Relaxed structures from a DFT study of atomic Br adsorbed on Si-terminated NbSi2(10-12) precovered with 15.6 Si per nm²

They can include metastable forms and reference structures, such as a clean host or a free molecule. Learned potentials proposed many of the starting structures, and made any amorphous part.

A slab (BrNb27Si84), relaxed in rev-vdW-DF2 with the first 45 atoms held:
112
Lattice="14.3393 0 0 -4.658 10.7008 0 0 0 25" pbc="T T F"
Si 10.837 1.617 6
Si 6.56 2.243 6.037
Si -0.275 5.184 6
Si 9.787 5.81 6.037
Si 2.952 8.751 6
Si -1.325 9.377 6.037
Si 13.782 0.504 6.487
Si 2.67 4.071 6.487
Si 5.897 7.638 6.487
Nb 8.364 0.541 6.881
Si 4.105 1.081 6.863
Nb 11.592 4.108 6.881
Si 7.332 4.648 6.863
Nb 0.479 7.674 6.881
Si 10.559 8.215 6.863
Nb 0.284 2.986 7.313
Nb 3.511 6.553 7.313
Nb 6.738 10.12 7.313
Nb 1.702 0.082 7.744
Nb 4.929 3.648 7.744
Nb 8.156 7.215 7.744
Si 9.119 3.031 7.763
Si -1.993 6.598 7.763
Si 1.234 10.165 7.763
Si 12.238 1.901 8.138
Si 1.126 5.468 8.138
Si 4.353 9.035 8.138
Si 6.803 2.023 8.588
Si 2.526 2.649 8.626
Si 10.03 5.59 8.588
Si 5.753 6.216 8.626
Si -1.082 9.157 8.588
Si 8.981 9.783 8.626
Si 9.748 0.911 9.076
Si -1.364 4.478 9.076
Si 1.863 8.045 9.076
Nb 4.331 0.947 9.47
Si 0.071 1.487 9.451
Nb 7.558 4.514 9.47
Si 3.298 5.054 9.451
Nb 10.785 8.081 9.47
Si 6.525 8.621 9.451
Nb 10.589 3.393 9.901
Nb -0.523 6.96 9.901
Nb 2.704 10.526 9.901
Nb 12.008 0.496 10.328
Si 5.09 3.442 10.293
Nb 0.881 4.067 10.32
Si 8.319 7.018 10.335
Nb 4.105 7.641 10.348
Si -2.8 10.551 10.331
Si 8.193 2.276 10.698
Si 11.453 5.835 10.728
Si 0.319 9.403 10.717
Si 2.69 2.383 11.137
Si 5.996 6.001 11.146
Si 12.844 3.047 11.184
Si 1.709 6.621 11.168
Si 9.243 9.569 11.172
Si 4.932 10.171 11.176
Si 5.788 1.291 11.603
Si 9.001 4.899 11.643
Si -2.137 8.39 11.683
Si 10.376 1.877 11.956
Nb 0.323 1.373 12.142
Nb 3.564 4.981 12.103
Nb 6.761 8.511 12.074
Si 2.512 9.024 12.104
Si -0.73 5.488 12.166
Nb 3.384 0.207 12.412
Nb 6.549 3.755 12.422
Nb 9.739 7.363 12.487
Si 12.208 0.278 12.905
Si 1.152 3.971 12.903
Nb 11.217 4.392 12.943
Nb 7.984 0.906 13.033
Si 4.23 2.644 12.981
Si 4.393 7.372 12.967
Nb 0.064 8.027 13
Si 7.381 6.177 13.277
Si -3.57 9.806 13.298
Si 8.765 3.395 13.617
Si 1.068 10.382 13.586
Si -0.965 3.114 13.728
Si 2.11 6.53 13.733
Si -2.282 6.82 13.725
Si 5.267 10.078 13.679
Si 8.342 8.857 14.216
Si 10.578 1.66 14.417
Si 5.483 4.8 14.554
Si 13.915 0.392 14.744
Si 6.234 2.384 14.785
Si 1.512 2.454 14.824
Si 3.089 4.353 14.77
Si 6.027 8.181 14.816
Si -1.407 9.89 14.86
Si 3.863 1.52 15.028
Si 9.101 6.536 15.124
Si 3.627 7.941 15.254
Si 2.845 10.185 15.418
Si 12.096 4.186 15.522
Si 9.736 4.275 15.547
Si 0.412 6.944 15.493
Si -3.224 7.576 15.825
Si 0.637 9.247 15.782
Si 8.288 1.732 15.937
Si 6.827 6.294 15.969
Si -0.578 2.366 16.157
Si -3.351 9.912 16.193
Si 2.5 6.106 16.319
Si -1.512 6.15 16.62
Br -0.974 5.75 18.786

A slab (BrNb27Si84), relaxed in rev-vdW-DF2 with the first 45 atoms held:
112
Lattice="14.3393 0 0 -4.658 10.7008 0 0 0 25" pbc="T T F"
Si 10.837 1.617 6
Si 6.56 2.243 6.037
Si -0.275 5.184 6
Si 9.787 5.81 6.037
Si 2.952 8.751 6
Si -1.325 9.377 6.037
Si 13.782 0.504 6.487
Si 2.67 4.071 6.487
Si 5.897 7.638 6.487
Nb 8.364 0.541 6.881
Si 4.105 1.081 6.863
Nb 11.592 4.108 6.881
Si 7.332 4.648 6.863
Nb 0.479 7.674 6.881
Si 10.559 8.215 6.863
Nb 0.284 2.986 7.313
Nb 3.511 6.553 7.313
Nb 6.738 10.12 7.313
Nb 1.702 0.082 7.744
Nb 4.929 3.648 7.744
Nb 8.156 7.215 7.744
Si 9.119 3.031 7.763
Si -1.993 6.598 7.763
Si 1.234 10.165 7.763
Si 12.238 1.901 8.138
Si 1.126 5.468 8.138
Si 4.353 9.035 8.138
Si 6.803 2.023 8.588
Si 2.526 2.649 8.626
Si 10.03 5.59 8.588
Si 5.753 6.216 8.626
Si -1.082 9.157 8.588
Si 8.981 9.783 8.626
Si 9.748 0.911 9.076
Si -1.364 4.478 9.076
Si 1.863 8.045 9.076
Nb 4.331 0.947 9.47
Si 0.071 1.487 9.451
Nb 7.558 4.514 9.47
Si 3.298 5.054 9.451
Nb 10.785 8.081 9.47
Si 6.525 8.621 9.451
Nb 10.589 3.393 9.901
Nb -0.523 6.96 9.901
Nb 2.704 10.526 9.901
Nb 12.003 0.494 10.347
Si 5.1 3.446 10.308
Nb 0.888 4.066 10.312
Nb 4.103 7.643 10.349
Si -2.807 10.547 10.323
Si 8.327 7.034 10.354
Si 8.226 2.254 10.694
Si 11.465 5.857 10.716
Si 0.32 9.402 10.708
Si 2.687 2.396 11.129
Si 12.839 3.038 11.137
Si 5.978 5.987 11.139
Si 1.716 6.634 11.175
Si 9.221 9.532 11.186
Si 4.926 10.175 11.296
Si 5.779 1.296 11.597
Si 8.996 4.924 11.619
Si -2.169 8.387 11.672
Nb 6.778 8.466 12.043
Nb 0.324 1.384 12.13
Si 10.393 1.909 12.081
Nb 3.574 5.007 12.135
Si -0.714 5.465 12.112
Si 2.535 9.051 12.107
Nb 3.363 0.216 12.389
Nb 6.555 3.74 12.466
Nb 9.786 7.357 12.673
Si 12.098 0.287 12.937
Si 1.093 3.965 12.902
Nb 11.21 4.41 12.854
Nb 7.933 0.886 13.019
Si 4.207 2.64 12.976
Si 4.388 7.477 12.968
Nb 0.034 8.026 12.965
Si 7.434 6.133 13.156
Si -3.575 9.846 13.287
Si 8.884 3.26 13.487
Si 1.017 10.362 13.527
Si -1.095 3.001 13.645
Si 2.091 6.588 13.744
Si -2.139 6.701 13.79
Si 8.258 8.923 14.181
Si 10.116 0.108 14.3
Si 5.385 4.861 14.523
Si 13.863 0.438 14.712
Si 5.902 8.49 14.729
Si 1.459 2.469 14.793
Si 2.971 4.399 14.751
Si -1.503 9.89 14.845
Si 6.106 2.417 14.854
Si 3.747 1.507 14.984
Si 8.867 6.233 15.242
Si 3.497 8.067 15.26
Si 9.923 4.107 15.421
Si 12.244 4.276 15.407
Si 2.602 10.319 15.412
Si 0.288 6.865 15.458
Si 10.745 7.624 15.47
Si 9.135 1.843 15.571
Si 0.512 9.146 15.687
Si 6.564 6.508 15.829
Si -0.577 2.389 16.169
Si -3.483 9.889 16.162
Si 2.426 6.157 16.311
Si -1.757 6.317 16.542
Si 7.194 1.563 16.893
Br 6.128 6.527 18.05

A slab (BrNb27Si84), relaxed in rev-vdW-DF2 with the first 45 atoms held:
112
Lattice="14.3393 0 0 -4.658 10.7008 0 0 0 25" pbc="T T F"
Si 10.837 1.617 6
Si 6.56 2.243 6.037
Si -0.275 5.184 6
Si 9.787 5.81 6.037
Si 2.952 8.751 6
Si -1.325 9.377 6.037
Si 13.782 0.504 6.487
Si 2.67 4.071 6.487
Si 5.897 7.638 6.487
Nb 8.364 0.541 6.881
Si 4.105 1.081 6.863
Nb 11.592 4.108 6.881
Si 7.332 4.648 6.863
Nb 0.479 7.674 6.881
Si 10.559 8.215 6.863
Nb 0.284 2.986 7.313
Nb 3.511 6.553 7.313
Nb 6.738 10.12 7.313
Nb 1.702 0.082 7.744
Nb 4.929 3.648 7.744
Nb 8.156 7.215 7.744
Si 9.119 3.031 7.763
Si -1.993 6.598 7.763
Si 1.234 10.165 7.763
Si 12.238 1.901 8.138
Si 1.126 5.468 8.138
Si 4.353 9.035 8.138
Si 6.803 2.023 8.588
Si 2.526 2.649 8.626
Si 10.03 5.59 8.588
Si 5.753 6.216 8.626
Si -1.082 9.157 8.588
Si 8.981 9.783 8.626
Si 9.748 0.911 9.076
Si -1.364 4.478 9.076
Si 1.863 8.045 9.076
Nb 4.331 0.947 9.47
Si 0.071 1.487 9.451
Nb 7.558 4.514 9.47
Si 3.298 5.054 9.451
Nb 10.785 8.081 9.47
Si 6.525 8.621 9.451
Nb 10.589 3.393 9.901
Nb -0.523 6.96 9.901
Nb 2.704 10.526 9.901
Nb 12.007 0.495 10.316
Si 5.09 3.444 10.288
Nb 0.881 4.058 10.325
Si -2.794 10.543 10.313
Si 8.344 7.03 10.365
Nb 4.102 7.64 10.35
Si 8.19 2.276 10.688
Si 11.464 5.826 10.742
Si 0.323 9.404 10.713
Si 2.694 2.396 11.131
Si 6.002 6.023 11.137
Si 12.848 3.039 11.184
Si 1.708 6.616 11.171
Si 9.234 9.523 11.176
Si 4.935 10.173 11.202
Si 5.773 1.298 11.596
Si 8.989 4.915 11.66
Si -2.142 8.353 11.675
Si 10.35 1.871 11.981
Nb 0.359 1.374 12.126
Nb 3.577 4.992 12.119
Si -0.715 5.456 12.145
Nb 6.782 8.528 12.087
Si 2.521 9.034 12.102
Nb 3.388 0.209 12.386
Nb 6.528 3.778 12.412
Nb 9.797 7.348 12.697
Si 12.31 0.313 12.868
Si 1.097 3.957 12.923
Nb 11.196 4.34 12.935
Nb 7.935 0.907 12.996
Si 4.214 2.635 12.973
Si 4.389 7.413 12.974
Nb 0.067 8.032 12.984
Si -3.553 9.798 13.133
Si 7.368 6.2 13.298
Si 8.768 3.308 13.58
Si 1.057 10.395 13.568
Si -1.125 2.899 13.75
Si 2.088 6.552 13.739
Si 5.332 10.25 13.738
Si -2.14 6.698 13.831
Si 8.342 8.964 14.246
Si 11.079 1.749 14.454
Si 5.384 4.896 14.467
Si 14.12 0.377 14.776
Si 6.161 2.462 14.768
Si 3.003 4.35 14.751
Si 6.081 8.289 14.795
Si -1.313 9.894 14.809
Si 1.394 2.455 14.855
Si 3.805 1.556 15.035
Si 3.636 7.955 15.247
Si 8.862 6.256 15.279
Si 2.909 10.228 15.362
Si 9.806 4.094 15.548
Si 12.165 4.399 15.47
Si 0.341 6.985 15.502
Si 10.741 7.583 15.568
Si 8.292 1.857 15.745
Si 0.704 9.277 15.773
Si -0.752 2.389 16.126
Si 6.578 6.346 16.054
Si -3.296 9.837 16.054
Si 2.454 6.123 16.298
Si -1.733 6.403 16.58
Br -3.079 10.27 18.263

A slab (Nb27Si84), relaxed in rev-vdW-DF2 with the first 45 atoms held:
111
Lattice="14.3393 0 0 -4.658 10.7008 0 0 0 25" pbc="T T F"
Si 10.837 1.617 6
Si 6.56 2.243 6.037
Si -0.275 5.184 6
Si 9.787 5.81 6.037
Si 2.952 8.751 6
Si -1.325 9.377 6.037
Si 13.782 0.504 6.487
Si 2.67 4.071 6.487
Si 5.897 7.638 6.487
Nb 8.364 0.541 6.881
Si 4.105 1.081 6.863
Nb 11.592 4.108 6.881
Si 7.332 4.648 6.863
Nb 0.479 7.674 6.881
Si 10.559 8.215 6.863
Nb 0.284 2.986 7.313
Nb 3.511 6.553 7.313
Nb 6.738 10.12 7.313
Nb 1.702 0.082 7.744
Nb 4.929 3.648 7.744
Nb 8.156 7.215 7.744
Si 9.119 3.031 7.763
Si -1.993 6.598 7.763
Si 1.234 10.165 7.763
Si 12.238 1.901 8.138
Si 1.126 5.468 8.138
Si 4.353 9.035 8.138
Si 6.803 2.023 8.588
Si 2.526 2.649 8.626
Si 10.03 5.59 8.588
Si 5.753 6.216 8.626
Si -1.082 9.157 8.588
Si 8.981 9.783 8.626
Si 9.748 0.911 9.076
Si -1.364 4.478 9.076
Si 1.863 8.045 9.076
Nb 4.331 0.947 9.47
Si 0.071 1.487 9.451
Nb 7.558 4.514 9.47
Si 3.298 5.054 9.451
Nb 10.785 8.081 9.47
Si 6.525 8.621 9.451
Nb 10.589 3.393 9.901
Nb -0.523 6.96 9.901
Nb 2.704 10.526 9.901
Nb 12.005 0.497 10.323
Si 5.101 3.442 10.309
Nb 0.885 4.057 10.301
Si 8.345 7.027 10.347
Nb 4.109 7.636 10.347
Si -2.813 10.539 10.349
Si 8.216 2.263 10.728
Si 11.449 5.873 10.703
Si 0.321 9.413 10.707
Si 2.666 2.384 11.142
Si 5.995 6.001 11.117
Si 1.709 6.627 11.149
Si 12.855 3.064 11.165
Si 9.21 9.534 11.217
Si 4.923 10.184 11.216
Si 5.813 1.296 11.616
Si 8.962 4.935 11.652
Si -2.168 8.414 11.7
Nb 6.746 8.505 11.995
Nb 0.284 1.356 12.122
Si 10.408 1.911 12.091
Nb 3.555 4.975 12.09
Si -0.738 5.469 12.077
Si 2.538 8.977 12.118
Nb 3.339 0.248 12.465
Nb 6.556 3.771 12.479
Nb 9.781 7.367 12.651
Nb 11.193 4.434 12.828
Si 12.105 0.301 12.921
Si 4.233 2.658 12.94
Si 1.1 4.105 12.882
Nb 0.094 7.983 12.898
Si 4.497 7.404 13.038
Nb 7.981 0.809 13.136
Si 7.344 6.268 13.259
Si -3.558 9.813 13.357
Si 8.873 3.274 13.533
Si 0.99 10.349 13.52
Si 12.822 2.599 13.679
Si 2.133 6.58 13.689
Si -2.111 6.706 13.761
Si 5.323 9.863 13.826
Si 5.306 5.165 14.349
Si 7.779 8.727 14.39
Si 0.931 2.496 14.563
Si 6.225 2.381 14.683
Si 3.01 4.205 14.74
Si 13.728 0.185 14.831
Si 3.876 1.827 15.107
Si -1.628 10.317 15.099
Si 9.857 1.599 15.246
Si 8.915 6.337 15.193
Si 12.146 4.316 15.326
Si 0.261 6.853 15.377
Si 10.796 7.696 15.411
Si 3.842 7.901 15.358
Si 2.58 9.941 15.391
Si 9.835 4.132 15.46
Si 0.342 9.147 15.59
Si 6.616 6.64 15.881
Si 7.736 1.36 16.145
Si -0.887 2.317 16.118
Si 2.406 6.062 16.205
Si 5.954 8.98 16.194
Si -3.602 9.892 16.32
Si -1.762 6.307 16.497
